Simulation summary

At the r2SCAN+rVV10 level, the reaction Ti-O + HBr → Ti-Br + H-O of one molecule with one Ti-O bond in amorphous TiO2 (at one 1.74 Å bond picked as typical, with the attacked Ti bonded to 6 O, and the leaving O to 2 Ti at an angle of 165° to the bond, before the molecule comes) (remark: a learned potential made the glass) shows a partial charge of the attacked titanium from Bader analysis of 2.33 e and a q_Bader(leaving O) of -1.06 e.
At the r2SCAN+rVV10 level, the reaction Ti-O + H2 → Ti-H + H-O of one molecule with one Ti-O bond in amorphous SrTiO3 network (at one 1.8 Å bond picked as typical, with the attacked Ti bonded to 4 O, and the leaving O to 1 Ti and 4 Sr at angles of 83°, 86°, 106° and 120° to the bond, with the molecule beside it, before it reacts) (remark: a learned potential made the glass) shows a partial charge of the attacked titanium from Bader analysis of 2.15 e, a q_Bader(leaving O) of -1.31 e, a Bader charge on the attacking H atom of the molecule of 0.00 e and a QTAIM charge of the transferred H atom of -0.02 e.